First-principles data

Crystal, Symmetry, Method, Result
Sc3RuAg2, P4/mmm, rev-vdW-DF2, density of electronic states g(E) within roughly 0.2 eV on either side of the Fermi level 0.699 states/eV per atom
MgCd3Pt4In4, P-43m, DFT (r2SCAN), density of electronic states g(E) within roughly 0.4 eV on either side of the Fermi level 0.403 states/eV per atom; highest Γ-point phonon frequency of the simulation cell 234.5 cm-1; energy relative to the composition-weighted average of MgPtIn and CdPtIn in their F-43m forms -2.715 meV/atom